DFT results

When Al<sub>2</sub>NP (No. 160) is calculated with PET-OMat-S (machine-learned potential) (remark: without LO-TO splitting), the highest zone-center phonon is 691 cm-1. When the Zr-Ag-Zn compound Zr<sub>4</sub>AgZn<sub>3</sub> (No. 123) is calculated with HSE06 hybrid DFT (remark: doubtful: it includes the strain energy of another functional's geometry), the formation energy is -0.20 eV/atom. We ran r2SCAN meta-GGA on MgCdZn2S4 (I-42m) (+0.75% uniaxial strain along [110]) and found that its volume is 21.7 Å³/atom. When the Mg-Sr compound Mg<sub>3</sub>Sr (No. 225) is calculated with vdW-DF, the formation energy is -0.06 eV/atom.